Calculated properties

intermetallic CuAu3Al2 (space group C2/m) was studied in DFT (r2SCAN), where its theoretical band gap with spin-orbit coupling equals 0.00 eV. Br1 I3 U1 (space group Cmcm) was studied in r2SCAN+rVV10, where its electron effective mass equals 12.00 electron masses. the tin vanadium oxide SnV6O12 (space group R-3) was studied in r2SCAN+U, where its log moment slope with log volume equals 0.33 and its hydrostatic bulk modulus equals 221 GPa. manganese(II) arsenate (space group P21/c) was studied in r2SCAN+U, where its electron mass (normal to the bc plane) equals 0.37 m_e, its electron mass (along b) equals 0.40 m_e and its electron mass (along c) equals 0.41 m_e. C8H12N6O7 (space group P21) was studied in r2SCAN with spin–orbit coupling, where its valence spin splitting equals 0.00 meV and its conduction spin splitting equals 0.00 meV. intermetallic VWMo (space group I4mm) was studied in DFT (r2SCAN), where its unscreened plasma energy of free electrons equals 6.90 eV, its least unscreened plasma energy over polarisations equals 6.64 eV, its lowest plasmon equals 10.82 eV, its plasmonic quality −ε1/ε2 at 633 nm equals 0.02, its sunlight absorbed by an opaque piece equals 35 % and its daylight through a 10 nm film equals 17 %. K2LaBr5 (space group Pnma) was studied in r2SCAN+rVV10, where its energy above hull equals 0.0 meV/atom, its cohesive energy equals 3.86 eV/atom and its density equals 4.02 g/cm³. As measured, K2LaBr5 (Pnma) has a density of 3.9 g/cm³ (single crystal, Ce-doped). the titanium niobium carbide TiNb5C4 (space group C2/m) was studied in DFT (r2SCAN), where its colour CIELAB (L*) equals 76, its colour CIELAB (a*) equals 1, its colour CIELAB (b*) equals 2 and its colour CIELAB (C*) equals 2.